Simulation summary

AlN(10-10), with one OH on each top Al and one H on each top N, after adsorbing 4.3 HF per nm², 0.93 nm² cell | r²SCAN+rVV10 (remark: a rebuilt layer, which a real surface needn't reach; from a provisional projection; the starting surface has a lower form) | average Al-N back-bond ICOHP before surface modification (bonds that stay intact, surface Al that receives 1 added F) -5.43 eV | ⟨ICOHP⟩ of intact Al–N backbonds, after modification, surface Al with 1 added F -5.63 eV
a-Si3N4 with mixed NH2/NH termination (restructured, HCl uptake of 5.2 molecules nm⁻²), 1.16 nm² slab cell | r²SCAN+rVV10 (remark: a rebuilt layer, which a real surface needn't reach; from a provisional projection; one patch of a glass that a learned potential made) | average Si-N back-bond ICOHP before surface modification (bonds that stay intact, surface Si that receives 1 added Cl) -8.11 eV | ⟨ICOHP⟩ of intact Si–N backbonds, after modification, surface Si with 1 added Cl -8.26 eV